Calculated properties

Within DFT-r2SCAN, rhombohedral ordered SnS1.25Se0.75 [R3m, no. 160] (ε_[1-100] = -0.75%, uniaxial) is found to have a length of lattice vector a of 7.455 angstrom, a lattice parameter c of 18.55 angstrom, a density of 4.843 g cm⁻³, an average nearest-neighbor distance of 2.610 angstrom, a shortest center-to-vertex distance in the Sn coordination polyhedron of 2.572 angstrom and a first-shell Sn bond distance (max.) of 2.711 angstrom.

Experimentally, Ge7Ni16Ta6 (Fm-3m) has a = 11.446 Å (Mg6Cu16Si7 type). cubic Ge7Ni16Ta6 [Fm-3m, no. 225] was studied in DFT-PBE, where its length of lattice vector a equals 11.43 angstrom.

Within DFT-r2SCAN, tetragonal ordered SrZr0.5Ti0.5O3 [P4/mmm, no. 123] is found to have a formation energy per atom of -3.5 eV/atom.

Within HSE06@PBE, calcite-type BGaO3 ((10-10) plane strained biaxially by +3%) is found to have a theoretical direct gap Eg,dir of 5.510 eV.

orthorhombic S8Ti2VW [Cmm2, no. 35] ((001) plane strained biaxially by +3.6%) was studied in DFT-r2SCAN, where its length of lattice vector a equals 8.490 angstrom, its b equals 8.571 angstrom, its lattice parameter c equals 6.506 angstrom, its density equals 4.118 g cm⁻³, its average nearest-neighbor distance equals 2.342 angstrom and its shortest center-to-vertex distance in the Ti coordination polyhedron equals 2.359 angstrom.

Within PW91, trigonal AlGa2N3 [P-3m1, no. 164] (under 8 GPa) is found to have an electron effective mass m* of 0.29 m₀.

tetragonal FeMo [P4/mmm, no. 123] was studied in DFT-PBE, where its mean atomic volume equals 14 Å3/atom.

Within PET-OMat-S (machine-learned potential), monoclinic CoHfPt2Si4 [Pm, no. 6] is found to have a mean atomic volume of 15 Å3/atom.